Ti3B4 (space group Immm), Ru at infinite dilution | DFT (r2SCAN) | Ru solution energy E_sol: -0.06 eV | enthalpy of solution of Ru at saturation: 1.36 eV | Ru impurity relaxation volume Ω_rel: -4.1 Å³
FeCo10B3 (space group Fm-3m), Ru at infinite dilution | DFT (r2SCAN) | Ru solution energy E_sol: 0.02 eV | enthalpy of solution of Ru at saturation: 0.16 eV | Ru impurity relaxation volume Ω_rel: 0.4 Å³
Ti4GaN2 (space group Cmcm), dilute Ru solute | DFT (r2SCAN) | Ru solution energy E_sol: 0.08 eV | enthalpy of solution of Ru at saturation: 1.18 eV | Ru impurity relaxation volume Ω_rel: 0.0 Å³
Nb5B6 (space group Cmmm), Ru at infinite dilution | DFT (r2SCAN) | Ru solution energy E_sol: 0.70 eV | enthalpy of solution of Ru at saturation: 0.95 eV | Ru impurity relaxation volume Ω_rel: -3.7 Å³
MgZr6Sn (space group P-6m2), Ru at infinite dilution | DFT (PBEsol) | Ru solution energy E_sol: 0.51 eV | enthalpy of solution of Ru at saturation: 1.79 eV | Ru impurity relaxation volume Ω_rel: -11.2 Å³
V5SiC2 (space group I4/mcm), Ru at infinite dilution | DFT (r2SCAN) | Ru solution energy E_sol: 1.09 eV | enthalpy of solution of Ru at saturation: 2.03 eV | Ru impurity relaxation volume Ω_rel: 0.9 Å³
CrB-type NbB (space group Cmcm), dilute Ru solute | DFT (r2SCAN) | Ru solution energy E_sol: 0.76 eV | enthalpy of solution of Ru at saturation: 1.01 eV | Ru impurity relaxation volume Ω_rel: -3.8 Å³ | solute–vacancy binding energy of ruthenium: 0.96 eV
Ta5N6 (space group P6_3/mcm), Ru at infinite dilution | DFT (r2SCAN) | Ru solution energy E_sol: 0.72 eV | enthalpy of solution of Ru at saturation: 0.72 eV | Ru impurity relaxation volume Ω_rel: -0.7 Å³
Cr2B (space group I4/mcm), Ru at infinite dilution | DFT (r2SCAN) | Ru solution energy E_sol: 0.03 eV | enthalpy of solution of Ru at saturation: 0.03 eV | Ru impurity relaxation volume Ω_rel: 2.7 Å³